YC (Fm-3m) | r2SCAN | magnetic moment per atom 0.00 μB/atom
K3AsSe3 (100) surface (P213) | r2SCAN+rVV10 (remark: about 0.7 eV more on a face of like energy) | depth of the conduction band minimum below the vacuum level in semilocal DFT 1.82 eV | semilocal ionisation potential IP = E_vac − EV 4.24 eV
KAgSn3 (001) surface (I4mm) | r2SCAN+rVV10 | surface formation energy 0.59 J m-2
Sc2TiPt3 (213) surface (P4/mmm) | r2SCAN | vacuum work function 3.59 eV
Y5Fe2Te2 (Cmcm), (010) surface | r2SCAN | surface formation energy 0.79 J m-2
RbNa5Bi2 (Immm) | r2SCAN+rVV10 | elongation of the equilibrium crystal shape 1.06 | particle flatness (Wulff model) 1.1 | area fraction of the dominant facet family in the Wulff shape 22 % | mean surface energy of the equilibrium morphology 0.32 J m-2 | formation energy of a 5-nanometer particle -0.341 eV atom⁻¹ | particle sphericity from the Wulff construction 0.95
SrW4O12 (Im-3m) | r2SCAN+U | magnetic moment per atom 0.03 μB/atom
Ba3Ir2O7 (I4/mmm) | r2SCAN | compression modulus 141 GPa
K6Co2O7 (P21/c) | r2SCAN+U | enthalpy of formation -1.46 eV atom⁻¹
Ti4BN3 (C2/m) | r2SCAN | theoretical density 5.12 g/cm³ | formation energy ΔEcp relative to the most competing phases 113 meV per atom | cohesive energy (E_coh) 6.52 eV atom⁻¹ | density of states at the Fermi level 0.34 per eV per atom
Zn5In2S8 (I-4m2) | r2SCAN | theoretical density 4.16 g/cm³ | formation energy ΔEcp relative to the most competing phases 27 meV per atom | cohesive energy (E_coh) 3.27 eV atom⁻¹
TeSeO4 (Ima2), (11-1) surface | r2SCAN (remark: may be polar) | surface formation energy 0.68 J m-2
NdSeCl (P21/c) | r2SCAN+rVV10 | enthalpy of formation -2.43 eV atom⁻¹
CuAl3As2Se2 (P-4m2) | r2SCAN+rVV10 | enthalpy of formation -0.66 eV atom⁻¹
Sr4BiAsO (I4mm), gap: HSE06, wavelength: 589, thickness: 500 | an independent-particle absorption spectrum with spin-orbit coupling (r2SCAN, with HSE06's shift) | calculated energy of the absorption threshold above the fundamental gap, including spin–orbit interaction 0.11 eV | real part of the complex refractive index at 589 nm including spin-orbit effects 3.20 | birefringence at 589 nm with SOC 0.016
Sc4CS2 (Cmmm) | r2SCAN | magnetic moment per atom 0.00 μB/atom
Ba9Sc2Si6O24 (R-3) | r2SCAN | theoretical density 5.03 g/cm³ | formation energy ΔEcp relative to the most competing phases -4 meV per atom | cohesive energy (E_coh) 6.32 eV atom⁻¹
La4Zn3O9 (P21/c) | HSE06 | calculated Eg (direct) 4.33 eV
MoSiO5 (C2/c) | r2SCAN | STH level depth 1.69 eV | hole self-trapping energy 0.72 eV
LiAg3In (P21/m) | r2SCAN | modulus of rigidity (G) 24 GPa | modulus of elasticity in tension 65 GPa
Mg3Si2 (P4/mbm), point defect B(i) | r2SCAN | binding energy Eb of one inserted B atom -1.29 eV | ΔV on adding one B atom 8.9 Å^3 | change in total magnetic moment of the cell on adding one B atom 0.00 μ_B
La7TeI12 (R-3) | r2SCAN+rVV10 | magnetic moment per atom 0.00 μB/atom
V15Mo (Pm-3m), spin-paired calculation | r2SCAN | enthalpy of formation -0.02 eV atom⁻¹
BaPd3Au2 (130) surface (Cmmm) | r2SCAN | surface formation energy 1.16 J m-2